Calculated properties

Formula, Method, E − E_start [eV]
"HfO2: the (−111) surface of monoclinic HfO2 with 1 O and 4 H added, structure fc79c0", PBEsol, -2.42
"Si: the Si(001) surface with 6 O added, structure 91d34a", PBEsol, -6.24